Mo2Ru2N (space group P63/mmc) / r²SCAN / formation enthalpy: -0.26 eV/atom
Mn1 O8 P2 Sr1 Zn1 (space group P$\bar{1}$, triclinic) / r²SCAN+U / bulk modulus B: 84 GPa